Computed values

trigonal caesium silver antimony bromide (Cs2AgSbBr6) (#164); r2SCAN+rVV10; crystal density 4.73 g/cc; E_hull (compound itself excluded from the hull) 12 meV/atom; cohesive energy of the solid 2.87 eV atom⁻¹